C in place of As at the interface of Pt(001) on GaAs(001), 0.78×10¹⁴ per cm²; DFT-r2SCAN (remark: an idealized interface; this method failed its lab check on Si and Ge); ΔE_seg (GaAs bulk → interface): -0.58 eV; n-type SBH modulation by the interfacial dopant, relative to the undoped contact: 0.07 eV
H as an interstitial at the interface of C49-TiSi2(010) on Si0.5Ge0.5(001), 0.81×10¹⁴ per cm²; DFT-r2SCAN (remark: an idealized interface; this method failed its lab check); ΔE_seg (Si0.5Ge0.5 bulk → interface): -1.69 eV; E_seg (bulk C49-TiSi2 → interface): -1.00 eV; n-type SBH modulation by the interfacial dopant, relative to the undoped contact: 0.02 eV
N substituting for C at the Ti(0001)/4H-SiC(0001) interface, incorporated dose: 3.05x10^14 at/cm2; DFT-r2SCAN (remark: the reference site may not be converged; an idealized interface; this method failed its lab check on Si and Ge); difference in dopant formation energy, interface minus bulk 4H-SiC: -0.95 eV
substitutional Co on the Ti site at the C49-TiSi2(131)/Si(111) interface, incorporated dose: 1.3x10^14 at/cm2; DFT-r2SCAN (remark: another sort of site lies lower; a nearly equal site gives another shift; an idealized interface; this method failed its lab check); E_seg (bulk C49-TiSi2 → interface): -1.47 eV; n-type SBH modulation by the interfacial dopant, relative to the undoped contact: -0.11 eV
P substituting for Si at the TiSi(001)/Si(111) interface, incorporated dose: 1.95x10^14 at/cm2; DFT-HSE06 (remark: the contact is strongly strained; an idealized interface; the same calculation in r2SCAN failed its lab check); E(impurity at interface) − E(impurity in bulk Si): -1.37 eV; ΔE_seg (TiSi bulk → interface): -0.53 eV; solute partitioning energy from silicon into TiSi: -0.84 eV
C in place of Si at the interface of Al(001) on Si(001), 0.42×10¹⁴ per cm²; DFT-r2SCAN (remark: the contact is strongly strained; an idealized interface; this method failed its lab check); E(impurity at interface) − E(impurity in bulk Si): -1.22 eV
Al0.25Ga0.75As on (001) GaAs with O substitution for As at the interface, incorporated dose: 1.56x10^14 at/cm2; DFT-HSE06; ΔE_seg (GaAs bulk → interface): -0.53 eV; ΔE_seg (Al0.25Ga0.75As bulk → interface): -0.01 eV; E(dopant in Al0.25Ga0.75As) − E(dopant in GaAs): -0.52 eV
Pt-for-Sc substitution at the Sc3Si5/Si interface, Sc3Si5(11-20) ∥ Si(001), incorporated dose: 1.12x10^14 at/cm2; DFT-HSE06 (remark: another sort of site lies lower; an idealized interface; the same calculation in r2SCAN failed its lab check); ΔE_seg (Sc3Si5 bulk → interface): -1.01 eV; n-type SBH modulation by the interfacial dopant, relative to the undoped contact: 0.12 eV